Simulation summary

We ran r2SCAN meta-GGA on CaRb4Br6 (R-3c) and found that its lattice parameter along the a axis is 13.24 Å and its c-axis length is 16.49 Å.
When Hf2MgC (R3m) is calculated with r2SCAN meta-GGA, the lattice parameter along the a axis is 3.278 Å, the c-axis length is 23.51 Å, the ρ_calc is 8.956 g/cc, the mean distance to the closest neighbouring atom is 2.511 Å and the separation of the closest pair of atoms is 2.252 Å.